DFT results

Compound, System, Functional, Remark, Shortest bond length Mo-Mo [Å], Longest bond length Mo-Mo [Å], Shortest bond length Mo-O (to the adsorbate) [Å], Longest bond length Mo-O (to the adsorbate) [Å], Bond length Mo-Ru (to the adsorbate) [Å]
bare Mo(110), "surface Mo atom (bonded to 10 Mo, and to 2 O and Ru of the adsorbate; 0.2 Å above the adsorbate-free surface's top heavy atom) beside reacted RuO4 (split into ORu (on Mo) and 3 × O (on Mo)), coverage 0.89 per nm²", r2SCAN+rVV10, other products may be lower, 2.64, 3.30, 2.02, 2.09, 2.65